DFT results

Compound, Case, Functional, Average bond length of Zn in the domain interior [angstrom], "l_av(Zn), domain wall [angstrom]", Mean Zn bond length at the transition state for domain-wall motion [angstrom]
"wurtzite ZnO, 180° domain wall, (31-40) wall plane", "an IDB* with a kink every 3½ cells, whose step moves those kinks, at +1% biaxial strain across the polar axis", r²SCAN+rVV10, 1.974, 1.974, 1.979